Computed values

r²SCAN ΔSCF on r²SCAN+rVV10 geometries gives a C atom (in C10H14IrO4; bonded to O and 2 C; one of 4 alike) of the adsorbed product of the step O-H* + Ir(acac)3 → O-Ir(acac)2* + Hacac on hydroxylated monoclinic HfO₂(-111) surface (2.3 terminal OH/nm², 2.3 bridging OH/nm²) (θ = 0.76 nm⁻²) (remark: its lab check passed, but had no case like this; the product may have lower forms; less sure, as electrons probably drifted into a level that the hole pulls down) a C 1s BE (vs. E_vac of the adsorbate-free surface, one-point calibration to experiment) of 291.63 eV.
DD-r²SCAN gives Sn_Si–S_O in α-quartz SiO₂ (space group P3₂21, No. 154) (M_tot = 0 μ_B at q = +2, M_tot = 1 μ_B at q = +1, metastable state at q = +2) (remark: it has rearranged away from the named sites; one charge is never the lowest (negative U)) a generalised configuration coordinate offset ΔQ between the +2 and +1 charge states of 15.19 amu^½ Å and a ΔR_max between charge states +2 and +1 of 1.05 angstrom.